| Compound | Symmetry | Method | G<sub>H</sub> [GPa] | Polycrystalline Young's modulus (Hill) [GPa] | Poisson's ratio from the Hill-averaged bulk and shear moduli | Polycrystalline longitudinal sound velocity [km s⁻¹] | S-wave velocity of the polycrystalline material [km s⁻¹] | Elastic Debye temperature θ<sub>D</sub> [K] |
|---|---|---|---|---|---|---|---|---|
| ordered Mg<sub>0.2</sub>Zn<sub>0.8</sub>O | C2/m, #12 | rigid-ion Morse (force field) | 110.9 | 277.4 | 0.251 | 7.086 | 4.086 | 645.8 |